Crystal; Functional; Remark; Density [g/cm³]; Young's modulus [GPa]; Mean coordination of the cations; Mean bond length [Å]; Formation energy [eV/atom]
a-Al2O3–HfO2–La2O3–Nb2O5 (52.1 mol% Al2O3, 29.1 mol% HfO2, 12 mol% La2O3, 6.8 mol% Nb2O5); r²SCAN+rVV10; a learned potential made the glass; 5.098; 125; 5.25; 2.011; -3.37